| formula | symmetry | system | method | remark | result |
|---|---|---|---|---|---|
| Ta | Im-3m | Y on Ta's site at the 1/2⟨111⟩ screw dislocation, Burgers vector 1/2⟨111⟩, line along ⟨111⟩, one defect per 8.5 Å of line | r2SCAN on PBEsol geometries | this method missed its lab check | binding energy to the dislocation (positive = attractive) 0.39 eV |
| ZnO | P63mc | O vacancy at the threading mixed (a+c) dislocation, Burgers vector 1/3⟨11-23⟩, line along [0001], glide plane (1-100), lowest core structure found, one defect per 10.4 Å of line | r²SCAN | this method missed its lab check in Si; may not be converged with the cell's size | segregation energy to the dislocation with EF at VBM + 0.11 eV, sign chosen so that positive means attraction 1.92 eV; segregation energy to the dislocation with EF at VBM + 1.19 eV, sign chosen so that positive means attraction 0.94 eV |
| SiC | P63mc | Ni on Si's site at the Si core of the Frank partial of vacancy type, 4H polytype, Burgers vector 1/4[0001], line along ⟨11-20⟩, fault plane (0001), lowest core structure found, one defect per 12.3 Å of line | r²SCAN | this method missed its lab check in Si; the clean core has a lower form, which was corrected for | segregation energy to the dislocation with EF at VBM + 0.57 eV, sign chosen so that positive means attraction 2.64 eV; segregation energy to the dislocation with EF at VBM + 1.74 eV, sign chosen so that positive means attraction 2.22 eV |
| GaAs | F-43m | interstitial Be at the Ga core of the 30° Shockley partial, Burgers vector 1/6⟨112⟩, line along ⟨110⟩, glide plane (111), core structure: glide set, with its core atoms paired along the line, one defect per 16.0 Å of line | HSE06 on r2SCAN geometries | the same calculation in r2SCAN missed its lab check in Si; the core shifts or is rebuilt, so it depends on the defects' spacing | Eb to the dislocation (q = 0, Eb > 0 attractive) 1.47 eV |
| GaSb | F-43m | B on Ga's site at the Sb core of the 90° Shockley partial, Burgers vector 1/6⟨112⟩, line along ⟨110⟩, glide plane (111), core structure: glide set, with the double-period reconstruction, one defect per 17.3 Å of line | dielectric-dependent r2SCAN hybrid on r2SCAN geometries | the same calculation in r2SCAN missed its lab check in Si; an electronic state is unsure | Eb to the dislocation (q = 0, Eb > 0 attractive) 0.35 eV |
| GaP | F-43m | interstitial H at the Ga core of the Lomer edge dislocation, Burgers vector 1/2⟨110⟩, line along ⟨110⟩, glide plane (001), core structure: 5/7 ring, one defect per 15.4 Å of line | HSE06 on r2SCAN geometries | the same calculation in r2SCAN missed its lab check in Si; includes the potential of a charged line, which depends on the cell; the crystal between the cell's cores is strongly sheared | segregation energy to the dislocation with EF at VBM + 0.5 eV, sign chosen so that positive means attraction 1.70 eV; segregation energy to the dislocation with EF at VBM + 1.59 eV, sign chosen so that positive means attraction 1.13 eV |
| Si | Fd-3m | Mg on Si's site at the 90° Shockley partial, Burgers vector 1/6⟨112⟩, line along ⟨110⟩, glide plane (111), core structure: glide set, with the single-period reconstruction, one defect per 15.4 Å of line | HSE06 on r2SCAN geometries | the same calculation in r2SCAN missed its lab check | Eb to the dislocation (Eb > 0 attractive), EF at midgap, q_core = 0, q_bulk = -1 1.56 eV; Eb to the dislocation (q = 0, Eb > 0 attractive) 1.69 eV; Eb to the dislocation (q = -1, Eb > 0 attractive) 1.26 eV; Eb to the dislocation (q = -2, Eb > 0 attractive) 1.23 eV |
| InP | F-43m | O on P's site at the P core of the perfect 60° dislocation, Burgers vector 1/2⟨110⟩, line along ⟨110⟩, glide plane (111), core structure: glide set, with a 5/7 ring and a single period, one defect per 16.7 Å of line | dielectric-dependent r2SCAN hybrid on r2SCAN geometries | the same calculation in r2SCAN missed its lab check in Si; includes the potential of a charged line, which depends on the cell | Eb to the dislocation (q = +1, Eb > 0 attractive) 1.86 eV |
| Nb | Im-3m | Rh on Nb's site at the 1/2⟨111⟩ screw dislocation, Burgers vector 1/2⟨111⟩, line along ⟨111⟩, one defect per 8.5 Å of line | RPBE on PBEsol geometries | the same calculation in r2SCAN missed its lab check in other metals; only the best place tried, as it's hardly bound or is repelled | binding energy to the dislocation (positive = attractive) -0.05 eV |
| Rh | Fm-3m | Y on Rh's site at the 1/2⟨110⟩ edge dislocation, Burgers vector 1/2⟨110⟩, line along ⟨112⟩, glide plane (111), one defect per 9.3 Å of line | RPBE on PBEsol geometries | the same calculation in r2SCAN missed its lab check in other metals | binding energy to the dislocation (positive = attractive) 1.12 eV |
| Ag | Fm-3m | interstitial O at the 1/2⟨110⟩ edge dislocation, Burgers vector 1/2⟨110⟩, line along ⟨112⟩, glide plane (111), one defect per 9.9 Å of line | RPBE on PBEsol geometries | the same calculation in r2SCAN missed its lab check | binding energy to the dislocation (positive = attractive) 0.33 eV |
| C | Fd-3m | Si on C's site at the perfect 60° dislocation, Burgers vector 1/2⟨110⟩, line along ⟨110⟩, glide plane (111), core structure: glide set, with a 5/7 ring and its core atoms paired along the line, one defect per 10.1 Å of line | HSE06 on r2SCAN geometries | the same calculation in r2SCAN missed its lab check in Si | segregation energy to the dislocation with EF at VBM + 0.05 eV, sign chosen so that positive means attraction 4.06 eV; segregation energy to the dislocation with EF at VBM + 4.3 eV, sign chosen so that positive means attraction 4.76 eV |